DFT results

When MoSeS (space group P-3m1, No. 164) (ε_biax = +2.4% in the (0001) plane) is calculated with PET-MAD-S 1.6+D3(BJ) (machine-learned potential), the strain energy is 14.13 meV/atom and the mean in-plane normal stress in the tension-positive convention is 4.644 GPa.